DFT results

At the r²SCAN+rVV10 level, a single C atom adsorbed on monolayer 1T-HfS2 (remark: not checked against measurements; the adatom is metastable, as it's lower once it enters or rearranges the surface) shows an energy change on adsorbing an isolated atom on the surface (negative if bound) of -3.125 eV. According to r²SCAN+rVV10, the removal of one surface atom as TiF4(g) on SrO-terminated tetragonal SrTiO3(001), initially bare, with 5.0 O per nm² each replaced by 2 F (1.21 nm^2 surface supercell) (remark: not checked against measurements; a rebuilt layer, which a real surface needn't reach; an upper bound) has a ΔE_removal at the most favorable site found, with any ligands drawn from the surface of 7.55 eV. At the rev-vdW-DF2 level, the surface reaction C5H5* → cyclo[CCHCHCHCH]* + H* on NiAl(100) (Al termination) (remark: not checked against measurements) shows a reaction energy for separately adsorbed reactants and products of 0.23 eV. According to r²SCAN molecular dynamics, the recoil ejection of HfCl3 from the surface of monoclinic-phase HfO2 (-111), bare prior to replacing O with 2 Cl (5.3 per square nanometre) (HfCl3 given 1.694 eV along the outward surface normal as one unit, bound by 3 Hf-Cl bonds, Hf 1.59 Å beneath the top atom, 1.31 nm² cell, T = 0 K, one MD run, leaving fragment counted as the kicked atoms and any ligands that stayed on them, without those that detached) (remark: may be off, as the trajectory didn't conserve energy well) has a kinetic energy of the leaving fragment in the normal direction, t = 53.04 fs of 1.00 eV, a kinetic energy of the leaving fragment in the normal direction, t = 155.04 fs of 0.11 eV, a kinetic energy of the leaving fragment in the normal direction, t = 371.03 fs of 0.10 eV and a kinetic energy of the leaving fragment in the normal direction, t = 572.03 fs of 0.09 eV. According to r2SCAN, an O atom (bonded to 1 In and 2 Ga; 2.46 Å from the defect) at an O vacancy holding one H (charge -1; as H on metal; the missing O was bonded to 1 In and 2 Ga; nearest metals Ga at 1.4 Å, Ga at 1.6 Å, In at 2.4 Å, Ga at 2.8 Å and Ga at 3.4 Å) in amorphous indium-gallium oxide (1:5 In:Ga) (remark: such values missed their lab check; a learned potential made the glass; metals trap two of the electrons, and in HSE06 such forms are almost never as stable as charge +1) has a ¹⁷O QCC (C_Q) of 5.33 MHz and a quadrupolar asymmetry of 0.53. According to HISS, a Ga vacancy (V_{Ga}) in zinc blende GaP (F-43m, cubic) (net magnetization 3 μB (q = 0), 2 μB (q = -1)) (remark: the spin is unsure; such values missed their lab check) has a vertical luminescence energy for conduction-band electron capture, initial defect charge 0 of 1.43 eV, a vertical optical ionization energy, electron to the conduction band, initial charge state -1 of 2.09 eV, a vertical photoluminescence energy for hole capture at charge -1 of 0.46 eV and a vertical optical ionization energy, hole to the valence band, initial charge state 0 of 1.12 eV. At the r²SCAN on r²SCAN+rVV10 geometries level, an N atom (bonded to 2 C and Zr, and to Si of the surface; one of 2 alike) of intact adsorbed Zr(NMe2)4 on clean NiSi(010) slab (Miller indices referred to the Pnma cell with b shortest) (adsorbed at a surface density of 0.44 × 10¹⁴ per cm²) (remark: the thin slab distorts; the surface is metastable, as it has a lower form; partly dissociated, with a bond stretched by over 18%) shows a ground-state q_Bader(N) of -1.53 e, a final-state Bader charge of N, including the core-hole charge of -1.34 e and an adsorbate's uptake of Bader electrons in response to core ionisation (overstates the charge transfer) of 0.45. According to r²SCAN+rVV10, the reaction SiH2(NHtBu)2 → SiH2(NHtBu)* + NHtBu* (dissociative adsorption) on bare Si(100) surface, p(2×2) buckled-dimer reconstruction (slab area 1.18 nm² per cell) has a length of the new Si-Si bond in the product of 2.33 Å and a length of the newly formed N–Si bond in the product of 1.73 Å.